Crystal & Symmetry & Functional & Result & observed \\
\hline
Yb2Ag7 & Cmcm & DFT-PBEsol & direction-averaged CLTE (PBEsol, full QHA, T = 300 K) 19.4 ×10⁻⁶ K⁻¹; fraction of the positive thermal expansion canceled by negative-Grüneisen modes at 300 K (PBEsol) 1 %; PBEsol product Bα_L² of the 0 K bulk modulus and the squared mean linear expansivity at 300 K 24.7 J/(m³ K²) & - \\
C14 ErMg2 & - & DFT-PBEsol & direction-averaged CLTE (PBEsol, full QHA, T = 300 K) 17.7 ×10⁻⁶ K⁻¹; fraction of the positive thermal expansion canceled by negative-Grüneisen modes at 300 K (PBEsol) 0.0 %; adiabatic temperature rise per unit pressure at 300 K (PBEsol) 9.1 K/GPa & - \\
YbRhIn4 & Pmma & DFT-PBEsol & direction-averaged CLTE (PBEsol, full QHA, T = 300 K) 16.8 ×10⁻⁶ K⁻¹; fraction of the positive thermal expansion canceled by negative-Grüneisen modes at 300 K (PBEsol) 0.0 % & - \\
KSm2Hg2Tl & P4/mmm & DFT-PBEsol & direction-averaged CLTE (PBEsol, full QHA, T = 300 K) 21.8 ×10⁻⁶ K⁻¹; fraction of the positive thermal expansion canceled by negative-Grüneisen modes at 300 K (PBEsol) 1 %; adiabatic temperature rise per unit pressure at 300 K (PBEsol) 11.9 K/GPa & - \\
La3Th & Pm-3m & DFT-PBEsol & direction-averaged CLTE (PBEsol, full QHA, T = 300 K) 9.2 ×10⁻⁶ K⁻¹; fraction of the positive thermal expansion canceled by negative-Grüneisen modes at 300 K (PBEsol) 5 % & - \\
LaNiSb & P63/mmc & DFT-PBEsol & direction-averaged CLTE (PBEsol, full QHA, T = 300 K) 10.8 ×10⁻⁶ K⁻¹; fraction of the positive thermal expansion canceled by negative-Grüneisen modes at 300 K (PBEsol) 1 % & - \\
Zn2Al & Cmmm & PBEsol, fully quasi-harmonic & direction-averaged CLTE (PBEsol, full QHA, T = 300 K) 28.4 ×10⁻⁶ K⁻¹ & - \\
Cu6P2Se & I4/mmm & DFT-PBEsol & direction-averaged CLTE (PBEsol, full QHA, T = 300 K) 19.6 ×10⁻⁶ K⁻¹; fraction of the positive thermal expansion canceled by negative-Grüneisen modes at 300 K (PBEsol) 1 % & - \\
V14OsSb & Pm-3m & DFT-PBEsol & direction-averaged CLTE (PBEsol, full QHA, T = 300 K) 7.8 ×10⁻⁶ K⁻¹; fraction of the positive thermal expansion canceled by negative-Grüneisen modes at 300 K (PBEsol) 0.0 % & - \\
LaRu2Si2 & I4/mmm & DFT-PBEsol & direction-averaged CLTE (PBEsol, full QHA, T = 300 K) 7.1 ×10⁻⁶ K⁻¹; fraction of the positive thermal expansion canceled by negative-Grüneisen modes at 300 K (PBEsol) 0.0 % & - \\
ZrMoP & P-62m & PBEsol, fully quasi-harmonic & direction-averaged CLTE (PBEsol, full QHA, T = 300 K) 6.7 ×10⁻⁶ K⁻¹ & - \\
NbSiAs & P4/nmm & PBEsol, fully quasi-harmonic & direction-averaged CLTE (PBEsol, full QHA, T = 300 K) 7.5 ×10⁻⁶ K⁻¹ & - \\
Hf6PtAl2 & P-62m & DFT-PBEsol & direction-averaged CLTE (PBEsol, full QHA, T = 300 K) 10.4 ×10⁻⁶ K⁻¹; absolute value of the thermal pressure coefficient at 300 K (PBEsol) 3.67 MPa/K & - \\
DyCd2In & P4/mmm & DFT-PBEsol & direction-averaged CLTE (PBEsol, full QHA, T = 300 K) 20.2 ×10⁻⁶ K⁻¹; fraction of the positive thermal expansion canceled by negative-Grüneisen modes at 300 K (PBEsol) 0.0 %; mean linear CTE mismatch vs 21 × 10⁻⁶/K at 300 K (PBEsol) 3.1 ×10⁻⁶ K⁻¹ & - \\
Pa2Os3Al9 & Cmcm & DFT-PBEsol & direction-averaged CLTE (PBEsol, full QHA, T = 300 K) 8.4 ×10⁻⁶ K⁻¹; proportion of the positive thermal expansion contribution cancelled by negative-Grüneisen phonons at 300 K in PBEsol 0.0 % & - \\
AgZnAl & Pnma & DFT-PBEsol & direction-averaged CLTE (PBEsol, full QHA, T = 300 K) 25.7 ×10⁻⁶ K⁻¹; fraction of the positive thermal expansion canceled by negative-Grüneisen modes at 300 K (PBEsol) 0.0 %; mean linear CTE mismatch vs 21 × 10⁻⁶/K at 300 K (PBEsol) 0.5 ×10⁻⁶ K⁻¹ & - \\
B2 NiGa & Pm-3m & DFT-PBEsol & direction-averaged CLTE (PBEsol, full QHA, T = 300 K) 20.0 ×10⁻⁶ K⁻¹; fraction of the positive thermal expansion canceled by negative-Grüneisen modes at 300 K (PBEsol) 0.0 %; PBEsol product Bα_L² of the 0 K bulk modulus and the squared mean linear expansivity at 300 K 52.3 J/(m³ K²) & linear thermal expansion coefficient 15.7 10⁻⁶/K (293 K, provisional recommended values) \\
Rh2Te3 & R-3c & PBEsol, fully quasi-harmonic & direction-averaged CLTE (PBEsol, full QHA, T = 300 K) 7.3 ×10⁻⁶ K⁻¹ & - \\
Lu3Pd3Bi2As & P-62m & DFT-PBEsol & direction-averaged CLTE (PBEsol, full QHA, T = 300 K) 21.4 ×10⁻⁶ K⁻¹; fraction of the positive thermal expansion canceled by negative-Grüneisen modes at 300 K (PBEsol) 0.0 % & - \\
CaPtAs & P63/mmc & PBEsol, fully quasi-harmonic & direction-averaged CLTE (PBEsol, full QHA, T = 300 K) 12.5 ×10⁻⁶ K⁻¹ & - \\
CaPt4Ge12 & Im-3 & DFT-PBEsol & direction-averaged CLTE (PBEsol, full QHA, T = 300 K) 9.8 ×10⁻⁶ K⁻¹; fraction of the positive thermal expansion canceled by negative-Grüneisen modes at 300 K (PBEsol) 11 % & - \\
c-boron phosphide & - & PBEsol, fully quasi-harmonic & direction-averaged CLTE (PBEsol, full QHA, T = 300 K) 3.0 ×10⁻⁶ K⁻¹ & linear thermal expansion coefficient 3.65 10⁻⁶/K (zincblende) \\
La4Pb3 & I-43d & DFT-PBEsol & direction-averaged CLTE (PBEsol, full QHA, T = 300 K) 11.3 ×10⁻⁶ K⁻¹; proportion of the positive thermal expansion contribution cancelled by negative-Grüneisen phonons at 300 K in PBEsol 0.0 % & - \\
Hg3Tl & Pm-3m & DFT-PBEsol & direction-averaged CLTE (PBEsol, full QHA, T = 300 K) 86.9 ×10⁻⁶ K⁻¹; fraction of the positive thermal expansion canceled by negative-Grüneisen modes at 300 K (PBEsol) 0.0 %; adiabatic temperature rise per unit pressure at 300 K (PBEsol) 22.6 K/GPa & - \\
Ba4Bi3 & I-43d & DFT-PBEsol & direction-averaged CLTE (PBEsol, full QHA, T = 300 K) 20.2 ×10⁻⁶ K⁻¹; fraction of the positive thermal expansion canceled by negative-Grüneisen modes at 300 K (PBEsol) 0.0 %; adiabatic temperature rise per unit pressure at 300 K (PBEsol) 16.1 K/GPa & - \\
filled skutterudite LaRu4As12 & - & DFT-PBEsol & direction-averaged CLTE (PBEsol, full QHA, T = 300 K) 8.7 ×10⁻⁶ K⁻¹; fraction of the positive thermal expansion canceled by negative-Grüneisen modes at 300 K (PBEsol) 0.0 % & - \\
BaTaNbO6 & Pmc21 & DFT-PBEsol & direction-averaged CLTE (PBEsol, full QHA, T = 300 K) 7.9 ×10⁻⁶ K⁻¹; fraction of the positive thermal expansion canceled by negative-Grüneisen modes at 300 K (PBEsol) 0.0 % & - \\
YZn2Ga6P8 & R-3m & DFT-PBEsol & direction-averaged CLTE (PBEsol, full QHA, T = 300 K) 6.3 ×10⁻⁶ K⁻¹; fraction of the positive thermal expansion canceled by negative-Grüneisen modes at 300 K (PBEsol) 18 % & - \\
rock-salt scandium antimonide & - & PBEsol, fully quasi-harmonic & direction-averaged CLTE (PBEsol, full QHA, T = 300 K) 11.2 ×10⁻⁶ K⁻¹ & - \\
B2 LaMg & Pm-3m & PBEsol, fully quasi-harmonic & direction-averaged CLTE (PBEsol, full QHA, T = 300 K) 13.7 ×10⁻⁶ K⁻¹ & - \\
Zr5BeSn3 & P63/mcm & DFT-PBEsol & direction-averaged CLTE (PBEsol, full QHA, T = 300 K) 8.8 ×10⁻⁶ K⁻¹; fraction of the positive thermal expansion canceled by negative-Grüneisen modes at 300 K (PBEsol) 0.0 % & - \\
zirconium monogermanide & Fm-3m & PBEsol, fully quasi-harmonic & direction-averaged CLTE (PBEsol, full QHA, T = 300 K) 8.0 ×10⁻⁶ K⁻¹ & - \\